formula & case & functional & remark & C_Q(¹⁷O) [MHz] \\
\hline
a-InGaZnO$_4$ (low density, 5.24 g/cc) & O atom (bonded to 1 In and 2 Zn; 2.93 Å from the defect) at interstitial H (charge -1; as H on metal; nearest metals Zn at 1.7 Å, Zn at 1.8 Å, Zn at 3.5 Å, Ga at 3.6 Å and In at 3.7 Å) & HSE06 on r²SCAN geometries & such values missed their lab check; a learned potential made the glass; usually not the lowest form at this charge; includes a lasting rearrangement of the glass & 3.63 \\